Relaxed structures from a DFT study of the reaction Ti(NMe2)3* → Ti(NMe2)2* + NMe2* (further dissociation; following Ti(NMe2)4 → Ti(NMe2)3* + NMe2*; the grafted Ti is bonded to three Ta of the surface) on bare Ta(110)

They can include metastable forms and reference structures, such as a clean host or a free molecule. Learned potentials proposed many of the starting structures, and made any amorphous part.

A slab (C8H24N4Ta64Ti), relaxed in r2SCAN+rVV10 with the first 32 atoms held:
101
Lattice="11.4097 0 0 -3.8032 10.7572 0 0 0 25" pbc="T T F"
Ta 0.951 1.345 6
Ta 3.803 1.345 6
Ta 6.656 1.345 6
Ta 9.508 1.345 6
Ta 0 4.034 6
Ta 2.852 4.034 6
Ta 5.705 4.034 6
Ta 8.557 4.034 6
Ta -0.951 6.723 6
Ta 1.902 6.723 6
Ta 4.754 6.723 6
Ta 7.606 6.723 6
Ta -1.902 9.412 6
Ta 0.951 9.412 6
Ta 3.803 9.412 6
Ta 6.656 9.412 6
Ta 0 0 8.329
Ta 2.852 0 8.329
Ta 5.705 0 8.329
Ta 8.557 0 8.329
Ta -0.951 2.689 8.329
Ta 1.902 2.689 8.329
Ta 4.754 2.689 8.329
Ta 7.606 2.689 8.329
Ta -1.902 5.379 8.329
Ta 0.951 5.379 8.329
Ta 3.803 5.379 8.329
Ta 6.656 5.379 8.329
Ta -2.852 8.068 8.329
Ta 0 8.068 8.329
Ta 2.852 8.068 8.329
Ta 5.705 8.068 8.329
Ta 0.959 1.338 10.625
Ta 6.662 1.338 10.591
Ta 3.814 1.363 10.638
Ta 0.002 4.029 10.618
Ta 8.568 4.04 10.595
Ta 4.746 6.734 10.632
Ta 7.582 6.725 10.637
Ta 9.509 1.313 10.668
Ta 2.851 4.049 10.654
Ta 5.695 4.036 10.676
Ta -0.948 6.738 10.681
Ta 1.909 6.734 10.709
Ta -1.915 9.412 10.681
Ta 0.938 9.384 10.651
Ta 3.817 9.422 10.658
Ta 6.658 9.402 10.654
Ta 0.001 0.001 12.846
Ta 2.84 0.074 12.826
Ta 7.636 2.731 12.764
Ta 1.881 10.734 12.753
Ta -0.91 2.68 12.85
Ta 1.868 2.68 12.873
Ta 0.911 5.316 12.894
Ta 9.515 5.329 12.854
Ta 3.851 5.389 12.854
Ta 6.635 5.399 12.866
Ta 5.716 8.027 12.886
Ta 8.541 8.015 13.001
Ta 2.89 8.152 13.035
Ta 4.736 2.698 13.228
Ta -0.002 8.053 13.155
Ta 4.776 10.742 13.197
H 2.198 5.528 14.566
Ti 6.671 1.301 14.844
N 1.616 7.643 14.761
N -1.594 8.119 14.801
H -1.803 10.245 15.032
H -1.444 6.033 15.241
C 1.839 6.311 15.314
N 8.404 0.269 15.386
N 5.047 2.536 15.407
C -1.834 9.315 15.624
H 1.231 9.538 15.612
H 3.741 0.909 15.74
H 8.508 2.375 15.725
H 6.278 4.245 15.658
C -1.707 6.981 15.731
H 4.449 8.945 15.681
H 0.954 5.89 15.811
H 10.028 1.557 15.928
C 1.489 8.528 15.934
H 2.675 6.302 16.029
C 8.95 1.428 16.102
H 8.681 6.89 16.122
H -2.834 9.288 16.081
C 4.03 1.844 16.216
C 5.469 3.724 16.171
C 4.825 9.829 16.201
H 3.126 2.46 16.324
H 4.636 4.43 16.292
H -1.093 9.407 16.43
H 5.898 9.677 16.376
H 2.431 8.565 16.494
H -1.025 7.097 16.586
H 0.715 8.156 16.616
H 8.762 1.35 17.182
H 4.411 1.632 17.228
H 5.81 3.437 17.179
H 4.327 9.912 17.179

A slab (C8H24N4Ta64Ti), relaxed in r2SCAN+rVV10 with the first 32 atoms held:
101
Lattice="11.4097 0 0 -3.8032 10.7572 0 0 0 25" pbc="T T F"
Ta 0.951 1.345 6
Ta 3.803 1.345 6
Ta 6.656 1.345 6
Ta 9.508 1.345 6
Ta 0 4.034 6
Ta 2.852 4.034 6
Ta 5.705 4.034 6
Ta 8.557 4.034 6
Ta -0.951 6.723 6
Ta 1.902 6.723 6
Ta 4.754 6.723 6
Ta 7.606 6.723 6
Ta -1.902 9.412 6
Ta 0.951 9.412 6
Ta 3.803 9.412 6
Ta 6.656 9.412 6
Ta 0 0 8.329
Ta 2.852 0 8.329
Ta 5.705 0 8.329
Ta 8.557 0 8.329
Ta -0.951 2.689 8.329
Ta 1.902 2.689 8.329
Ta 4.754 2.689 8.329
Ta 7.606 2.689 8.329
Ta -1.902 5.379 8.329
Ta 0.951 5.379 8.329
Ta 3.803 5.379 8.329
Ta 6.656 5.379 8.329
Ta -2.852 8.068 8.329
Ta 0 8.068 8.329
Ta 2.852 8.068 8.329
Ta 5.705 8.068 8.329
Ta 0.947 1.343 10.602
Ta 6.661 1.343 10.592
Ta 0.02 4.04 10.646
Ta 8.576 4.042 10.621
Ta 4.743 6.729 10.64
Ta 0.94 9.411 10.627
Ta 3.824 9.413 10.635
Ta 6.644 9.406 10.647
Ta 3.795 1.349 10.668
Ta 9.519 1.325 10.692
Ta 2.857 4.033 10.653
Ta 5.701 4.035 10.659
Ta -0.955 6.729 10.652
Ta 1.902 6.728 10.692
Ta 7.601 6.726 10.68
Ta -1.929 9.411 10.657
Ta 5.623 0.025 12.788
Ta 11.391 0.016 12.823
Ta 7.671 2.686 12.786
Ta 6.659 5.334 12.84
Ta -1.031 10.739 12.837
Ta 1.9 2.642 12.867
Ta -0.89 2.739 12.873
Ta 9.495 5.391 12.873
Ta 5.741 7.997 12.906
Ta -0.032 8.088 12.917
Ta 2.905 8.153 12.948
Ta 0.983 5.341 13.016
Ta 3.783 5.393 12.98
Ta 4.792 2.686 13.196
Ta 4.709 10.675 13.202
Ta -2.844 8.102 13.259
H 2.39 4.153 13.974
H 5.36 6.296 13.995
C 2.478 6.492 14.404
N 1.263 7.204 14.378
Ti 6.652 1.308 14.884
N 8.547 7.989 15.288
N 8.335 0.149 15.398
N 5.014 2.534 15.395
H 8.538 5.881 15.449
H 2.79 6.235 15.424
H -0.25 8.088 15.562
H -2.83 10.073 15.609
H 3.656 0.934 15.69
H 9.389 1.97 15.679
H 6.296 4.195 15.697
C 0.702 7.562 15.698
H 3.55 9.063 15.73
C 9.295 0.987 16.144
C 8.515 6.775 16.082
H 10.292 0.531 16.163
C 3.936 1.878 16.159
H 3.041 2.515 16.202
C 5.442 3.71 16.173
H 1.393 8.22 16.231
C -2.852 9.138 16.176
H 5.242 9.086 16.247
C 4.321 9.683 16.189
H 4.633 4.45 16.251
H 0.518 6.65 16.271
H 7.595 6.724 16.687
H -2.039 6.731 16.774
H -1.967 9.12 16.833
H 7.67 9.143 16.826
H 8.966 1.116 17.187
H 4.256 1.682 17.194
H 5.72 3.419 17.198
H 4.017 9.928 17.219

A slab (C8H24N4Ta64Ti), relaxed in r2SCAN+rVV10 with the first 32 atoms held:
101
Lattice="11.4097 0 0 -3.8032 10.7572 0 0 0 25" pbc="T T F"
Ta 0.951 1.345 6
Ta 3.803 1.345 6
Ta 6.656 1.345 6
Ta 9.508 1.345 6
Ta 0 4.034 6
Ta 2.852 4.034 6
Ta 5.705 4.034 6
Ta 8.557 4.034 6
Ta -0.951 6.723 6
Ta 1.902 6.723 6
Ta 4.754 6.723 6
Ta 7.606 6.723 6
Ta -1.902 9.412 6
Ta 0.951 9.412 6
Ta 3.803 9.412 6
Ta 6.656 9.412 6
Ta 0 0 8.329
Ta 2.852 0 8.329
Ta 5.705 0 8.329
Ta 8.557 0 8.329
Ta -0.951 2.689 8.329
Ta 1.902 2.689 8.329
Ta 4.754 2.689 8.329
Ta 7.606 2.689 8.329
Ta -1.902 5.379 8.329
Ta 0.951 5.379 8.329
Ta 3.803 5.379 8.329
Ta 6.656 5.379 8.329
Ta -2.852 8.068 8.329
Ta 0 8.068 8.329
Ta 2.852 8.068 8.329
Ta 5.705 8.068 8.329
Ta 3.814 1.35 10.633
Ta 6.65 1.327 10.619
Ta 0.96 1.356 10.63
Ta -0.005 4.033 10.615
Ta 5.694 4.024 10.645
Ta 8.554 4.037 10.606
Ta 4.742 6.716 10.646
Ta 7.592 6.722 10.644
Ta 0.954 9.398 10.644
Ta 3.82 9.412 10.65
Ta 6.663 9.403 10.628
Ta 9.502 1.314 10.674
Ta 2.849 4.041 10.654
Ta -0.937 6.744 10.689
Ta 1.923 6.734 10.7
Ta -1.907 9.424 10.666
Ta 11.387 0.004 12.815
Ta 7.624 2.744 12.796
Ta 5.777 8.045 12.838
Ta 1.849 10.682 12.842
Ta 2.826 0.078 12.866
Ta -0.929 2.693 12.855
Ta 1.884 2.707 12.892
Ta 4.769 2.667 12.935
Ta 0.923 5.311 12.871
Ta 9.49 5.331 12.872
Ta 6.616 5.373 12.882
Ta 3.767 5.378 12.986
Ta -2.83 8.056 12.982
Ta 3.002 8.116 13.029
Ta -0.021 8.144 13.072
Ta 4.722 10.724 13.223
H 0.819 6.575 14.613
N 2.982 6.655 14.705
N -1.478 8.036 14.771
Ti 6.642 1.376 14.995
H -1.412 5.901 15.081
H -1.498 10.144 15.19
C 1.685 6.467 15.338
N 8.366 0.276 15.396
H 4.973 6.736 15.446
H 9.525 2.043 15.607
C -1.593 6.844 15.627
C -1.591 9.177 15.701
H 1.58 5.483 15.816
C 3.965 6.51 15.799
H 3.457 9.285 15.814
H 10.347 0.559 16.121
C 9.381 1.082 16.103
H 8.824 6.777 16.086
H 1.473 7.251 16.081
H 3.953 5.484 16.19
H -2.567 9.179 16.206
C 4.278 9.863 16.241
H 5.159 9.21 16.305
H -0.842 6.86 16.432
H -0.801 9.132 16.464
H 5.002 0.012 16.561
N 5.726 1.984 16.563
H 3.722 7.189 16.627
H 6.192 4.01 16.743
C 4.899 0.943 17.137
H 3.832 1.212 17.112
H 9.065 1.266 17.139
C 5.597 3.245 17.246
H 4.549 3.581 17.26
H 4.008 10.179 17.259
H 5.178 0.727 18.18
H 5.931 3.172 18.293
